Computed values

Within DFT (PBE), Mo (111) (12.8 Å thick film) is found to have a workfunction of 3.98 eV. Experiment gives it a work function of 4.37 eV (single crystal, (111) face, recommended from several methods).